Task: estimate the r2SCAN meta-GGA result for BaRh2GaAs in I4mm.
Answer: formation energy from the elements -0.9 eV/atom

Task: estimate the r2SCAN meta-GGA result for Bi2 Ir1 Mg1 O6 in P21/c, no. 14.
Answer: O 2p orbital occupancy per atom 5.0 and occupied O 2p band center relative to the Fermi level -4.26 eV

Task: estimate the r2SCAN meta-GGA result for V6NiAu in Pm-3.
Answer: bulk modulus B_0 176 GPa

Task: estimate the r2SCAN meta-GGA result for Na3B5O9·H2O in Pca21.
Answer: H 1s orbital occupancy per atom 0.4, barycentre of the filled part of the H 1s band referenced to the valence band edge E_v -7.18 eV, B 2p orbital occupancy per atom 1.1, barycentre of the filled part of the B 2p band referenced to the valence band edge E_v -5.48 eV, O 2p orbital occupancy per atom 5.0 and barycentre of the filled part of the O 2p band referenced to the valence band edge E_v -3.31 eV

Task: estimate the r2SCAN+rVV10 result for As10 Te3 in R-3m, no. 166.
Answer: As 4s orbital occupancy per atom 1.8, occupied As 4s band center relative to the Fermi level -11.25 eV, As 4p orbital occupancy per atom 3.2, occupied As 4p band center relative to the Fermi level -4.27 eV, Te 5s orbital occupancy per atom 1.9 and occupied Te 5s band center relative to the Fermi level -11.75 eV

Q: What does r2SCAN+U give for NaCoGaF6 in P-31c?
A: The cell volume per atom is 13 Å3/atom.

Q: What does r2SCAN meta-GGA give for Ni1 Ru1 Se4 in P21/c, no. 14?
A: The shear modulus is 74.9 GPa, the Young's modulus is 182 GPa, the Poisson's ratio ν is 0.21, the density is 7.30 g/cm^3, the K is 106 GPa and the A_U is 0.28.

Q: What does r2SCAN+U give for CoFe3Sb2(PO4)6 in R3?
A: The electric field gradient V_zz at Co is -15.6 ×10²¹ V/m², the quadrupole asymmetry parameter for cobalt is 0.00, the magnitude of the Co quadrupole coupling constant is 158 MHz and the highest pure quadrupole resonance frequency of cobalt is 33.9 MHz.

Q: What does r2SCAN+rVV10 give for I8 Ra1 Rb6 in Fm-3m, no. 225?
A: The Rb 4p orbital occupancy per atom is 6.0, the barycentre of the filled part of the Rb 4p band referenced to the valence band edge E_v is -9.37 eV, the I 5p orbital occupancy per atom is 5.8 and the barycentre of the filled part of the I 5p band referenced to the valence band edge E_v is -0.45 eV.

Task: estimate the r2SCAN meta-GGA result for Au1 Cu1 Ga1 Mg3 Y3 in P-6, no. 174.
Answer: real part of the dielectric constant at a wavelength of 633 nm -7.2 and imaginary part of the dielectric constant at a wavelength of 633 nm 22

Q: What does r2SCAN meta-GGA give for Ca1 P2 Rh5 in Immm, no. 71?
A: The reflectivity at 450 nm is 55 %, the reflectivity at 550 nm is 55 %, the reflectivity at 633 nm is 59 % and the reflectivity at 650 nm is 60 %.

Q: What does r2SCAN+rVV10 give for Cu2 K2 Te5 in Cmcm, no. 63?
A: The density of states at the Fermi energy is 0.073 per eV per atom.

Q: What does r2SCAN meta-GGA give for Sr2AgGa2 in C2/m?
A: The plasma energy is 2.58 eV, the root-mean-square Fermi velocity is 3.90 ×10⁵ m/s, the ρ_0 × λ is 30.6 ×10⁻¹⁶ Ω m², the plasma frequency along the direction where it is lowest is 1.86 eV, the maximum plasma frequency is 3.29 eV and the resistivity × MFP along the best axis is 18.6 ×10⁻¹⁶ Ω m².

Q: What does r2SCAN meta-GGA give for Ga1 Mg6 Si2 in Immm, no. 71?
A: The lightness (L*) is 85, the CIELAB red-green coordinate a* is 2, the CIELAB b* is -3 and the metric chroma C*_ab is 3.

Task: estimate the r2SCAN meta-GGA result for As2 Ca1 Hf1 O8 in C2/m, no. 12.
Answer: conduction-band effective mass along b 0.49 m_0, electron effective mass m_e* at 2° from a 0.92 m_0 and effective electron mass at 2° to the ab-plane normal 2.6 m_0

Task: estimate the r2SCAN+rVV10 result for La3 Sb1 Se2 in P-3m1, no. 164.
Answer: total DOS at the Fermi energy calculated with SOC 0.45 per eV per atom

Q: What does r2SCAN meta-GGA give for Co5 Ru1 in Cm, no. 8?
A: The mean Bader atomic volume of cobalt is 10.7 Å3 and the mean Bader atomic volume of ruthenium is 14.3 Å3.

Task: estimate the r2SCAN meta-GGA result for Ge2 Ir2 Nd1 in P4/nmm, no. 129.
Answer: Ge 4p orbital occupancy per atom 2.8 and occupied Ge 4p band center relative to the Fermi level -4.01 eV

Task: estimate the r2SCAN meta-GGA result for Eu1 In1 N1 in P4/nmm, no. 129.
Answer: minimum In–N interatomic distance 2.14 Å and minimum Eu–N interatomic distance 2.38 Å

Task: estimate the r2SCAN meta-GGA result for Ga1 Sc6 Sn2 in P-62m, no. 189.
Answer: σ_abs/V for a small spherical nanoparticle in water at λ = 400–700 nm 17 μm²/μm³ and σ_abs/V for a small spherical nanoparticle in water at λ = 700–1350 nm 4.1 μm²/μm³

Task: estimate the r2SCAN meta-GGA result for Ba1 Cu2 Ga1 in Pmmn, no. 59.
Answer: imaginary dielectric function ε_2 (interband only) at 0.5 eV 65, imaginary dielectric function ε_2 (interband only) at 0.75 eV 35, imaginary dielectric function ε_2 (interband only) at 1 eV 20, imaginary dielectric function ε_2 (interband only) at 1.25 eV 15, imaginary dielectric function ε_2 (interband only) at 1.5 eV 15 and imaginary dielectric function ε_2 (interband only) at 2 eV 14

Q: What does r2SCAN+rVV10 give for C3H12CuN2O9S in P-1, no. 2?
A: The N 2p orbital occupancy per atom is 4.1, the barycentre of the filled part of the N 2p band referenced to the valence band edge E_v is -6.25 eV, the H 1s orbital occupancy per atom is 0.4, the barycentre of the filled part of the H 1s band referenced to the valence band edge E_v is -7.72 eV, the Cu 3d orbital occupancy per atom is 9.2 and the barycentre of the filled part of the Cu 3d band referenced to the valence band edge E_v is -2.13 eV.

Q: What does r2SCAN+rVV10 shifted to the HSE06 gap give for C11H17N5O5 in C2, no. 5?
A: The long-wavelength refractive index is 1.71, the high-frequency dielectric constant is 2.93, the index of refraction n for 589 nm light is 1.75, the zero-frequency electronic birefringence Δn(0) is 0.283, the optical anisotropy Δn (589 nm) is 0.336 and the Abbe number is 23.

Task: estimate the r2SCAN meta-GGA result for Cu3 Hf2 Sc3 in Immm, no. 71.
Answer: reflectivity at 450 nm 41 %, reflectivity at 550 nm 48 %, reflectivity at 633 nm 52 % and reflectivity at 650 nm 53 %

Q: What does r2SCAN meta-GGA give for Ce1 Ni1 Rh1 Si2 in P4/nmm, no. 129?
A: The cell volume per atom is 16 Å3/atom.

Q: What does r2SCAN meta-GGA give for Y3Pd12Al in P4/mmm?
A: The density of states at the Fermi energy is 0.54 per eV per atom.

Q: What does r2SCAN meta-GGA give for Zr4GeC3 in P63/mmc?
A: The cell volume per atom is 15 Å3/atom.

Task: estimate the r2SCAN+rVV10 result for C19H20INO3 in P1.
Answer: mean Bader atomic volume of carbon 10.0 Å3, mean Bader atomic volume of hydrogen 5.7 Å3, mean Bader atomic volume of oxygen 16.8 Å3, mean Bader atomic volume of nitrogen 10.8 Å3 and mean Bader atomic volume of iodine 56.4 Å3

Q: What does r2SCAN+rVV10 give for Nb2 Ni1 Se4 Te2 in C2/m, no. 12?
A: The imaginary dielectric function ε_2 (interband only) at 3 eV is 11 and the imaginary dielectric function ε_2 (interband only) at 5 eV is 8.9.

Q: What does r2SCAN meta-GGA give for spinel CuCrTiS4 in Imma, no. 74?
A: The bulk modulus B_0 is 97 GPa.

Task: estimate the r2SCAN meta-GGA result for Ba3 Ir2 O9 Zr1 in P63/mmc, no. 194.
Answer: density of states at the Fermi energy 0.053 per eV per atom

Q: What does r2SCAN meta-GGA give for Ge6 Ho1 Mn6 in P6/mmm, no. 191?
A: The mean Bader atomic volume of holmium is 14.7 Å3, the mean Bader atomic volume of manganese is 11.7 Å3 and the mean Bader atomic volume of germanium is 17.2 Å3.